{"formula": "SrPd₂As₂", "sg": "I4/mmm", "case": "at 4 GPa", "xc": "PET-MAD-S 1.6 (machine-learned potential)", "remark": "without LO-TO splitting", "highest zone-center phonon [cm-1]": 223}
{"formula": "ScAlSi₂O₇", "sg": "C2", "xc": "DFT (PBE)", "remark": "without LO-TO splitting", "highest zone-center phonon [cm-1]": 1063}
{"formula": "Ba₂SrZr₃O₉", "sg": "P4/mmm", "xc": "rigid-ion Morse (force field)", "remark": "without LO-TO splitting", "highest zone-center phonon [cm-1]": 880}
{"formula": "CsBiO3", "sg": "Pm-3m", "xc": "PET-OMAD-S (machine-learned potential)", "remark": "without LO-TO splitting", "highest zone-center phonon [cm-1]": 418}